First-principles data

* Rh3Hf2Y in P4/mmm: r2SCAN formation energy per atom -0.92 eV atom⁻¹
* Al4InN5 in I-4, (100) surface plane, 14.2 Å film: HSE06 specific surface energy 3.59 J/m^2
* NiCo2O4 in Imma, Zn substituting for Co (6-fold site), 1 in 8: r2SCAN (remark: doubtful: the cells may differ in a second way, such as a distortion that only some of them made, so their differences needn't come from the stated change) substitution energy 0.36 eV
* In3Al2N3As2 in Cm, neutral F interstitial, 30-atom cell: r2SCAN+SOC average DOS within approximately ±0.4 eV of the Fermi level 0.070 states/eV per atom
* Mg3GaSn4 in Pmmm, neutral H interstitial, 32-atom cell, from the pure elements: SCAN+rVV10 (remark: doubtful: it includes the strain energy of another functional's geometry) defect formation energy 0.64 eV
* Ca3Zn9InGa2 in Fmm2: SevenNet-0 (machine-learned potential) VRH shear modulus G 9.72 GPa, E_VRH 27.43 GPa, maximum zone-centre phonon frequency ω_max of the modelled cell 209.2 cm⁻¹, excess enthalpy over a mechanical mixture of I4mm CaZn3Ga and I4mm CaZn3In 0.263 meV per atom, Poisson's ratio (Voigt–Reuss–Hill average) 0.410, longitudinal wave velocity of the polycrystalline aggregate 3.463 km/s
* AuSrP in P213, (110) surface plane, 9.3 Å film: PET-OMAD-S (machine-learned potential) specific surface energy 0.57 J/m^2
* Al2SrP2 in P63/mmc, Vac_{P}×, 40-atom cell, from the pure elements: HSE06 (remark: doubtful: it includes the strain energy of another functional's geometry) defect formation energy 3.76 eV
* AlGa3Sb4 in P-4m2, In_{Ga} (site 1 of 2), 1 in 12: r2SCAN unit cell dimension a 4.369 Å, c 12.31 Å, average distance from the dopant site to its 4 nearest neighbors 2.789 Å, change in average atomic volume 1.296 %
* MgSc3Ru2 in P4/mmm, (110) surface, 6.8 Å film: r2SCAN average nearest-neighbor distance 2.753 Å, geometric slab thickness excluding atomic radii 4.655 Å, separation of the closest pair of atoms 2.600 Å
* HfZr2SiC4 in P3m1, (11-20) surface, 6.9 Å film: vdW-DF2 VBM depth below vacuum 3.63 eV
* AgKCl3 in C2/c: r2SCAN calculated widest gap in the density of states around E_F 3.205 eV, calculated HOMO-LUMO energy gap ΔE_HL 0.000 eV
* Au2Cu, (001) film, about 11 Å thick: PBEsol unit cell dimension a 2.819 Å, average nearest-neighbor distance 2.657 Å, separation of the outermost nuclei along the surface normal 9.231 Å
* 16H polytype of CdI2 in P63mc, sheet, 3 layers: rev-vdW-DF2 E_vac − E_CBM 4.20 eV
* ZnCuIrSr in R3m: LDA average DOS within approximately ±0.2 eV of the Fermi level 0.450 states/eV per atom, ⟨v_F⟩ 4.768 10⁵ m/s
* Si8C7Ge in Pmm2, Vac_{Si}× (site 3 of 6), 64-atom cell: r2SCAN average DOS within approximately ±0.4 eV of the Fermi level 0.133 states/eV per atom
* Zn2Rh3Mo in P4/mmm, (101) surface plane, 8.2 Å film: PBEsol specific surface energy 2.45 J/m^2
* GaRu5Zr4 in P4/mmm: SG4 average DOS within approximately ±0.4 eV of the Fermi level 0.314 states/eV per atom
* ThBrCl in P21/m, Se_{Br}, 1 in 8: rVV10 average DOS within approximately ±0.4 eV of the Fermi level 0.543 states/eV per atom
* AgCu5 in Cmmm, Au substituting for Cu (site 2 of 3), 1 in 30: HSE06 average DOS within approximately ±0.4 eV of the Fermi level 0.235 states/eV per atom
* Sn3Sc10Sb3 in P31m, In_{Sb}, 1 in 9: LDA average DOS within approximately ±0.4 eV of the Fermi level 0.878 states/eV per atom
* CuGe2As3 in Imm2, (100) surface plane, 7.9 Å film: TM vacuum work function 4.83 eV
* GaNb4C2P in P-6m2, (11-20) surface plane, 8.0 Å film: v2-sregTM average DOS within approximately ±0.2 eV of the Fermi level 0.646 states/eV per atom
* L12 Pd3V, Ge_{Pd}, 1 in 24: HSE06 (remark: doubtful) average DOS within approximately ±0.4 eV of the Fermi level 0.253 states/eV per atom, total spin moment m_s of the cell 15.88 μ_B